monoclinic Bi₂InLi₈O₁₂Tl (space group P2) by DFT (r2SCAN) → volume 10.6 Å³ per atom
monoclinic LaO₅TiY(001) (space group P2₁/m) by DFT (r2SCAN) → surface energy 0.43 J/m²
Ir5Si4 (space group P4/m) by DFT (r2SCAN) → formation energy -0.43 eV per atom
orthorhombic AsCs₅S₄(010) (space group Cmc2₁) by HSE06, as a correction to r2SCAN+rVV10 → ionisation energy by HSE06 3.63 eV, electron affinity by HSE06 at the most stable face 0.92 eV
triclinic Ir₁₅La₁₆O₄₈Tb(101) (space group P1) by DFT (r2SCAN) → surface energy 1.32 J/m²
MoSb2O8 (space group P2/c) by DFT (r2SCAN) → density 4.63 g/cm³, energy above competing phases 56 meV/atom, cohesive energy 4.64 eV/atom
monoclinic AsCoSb (space group P2₁/c) by r2SCAN+rVV10 → volume 17.4 Å³ per atom
monoclinic Cd₃K₂Te₄ (space group C2/c) by r2SCAN+rVV10 → bulk modulus 21 GPa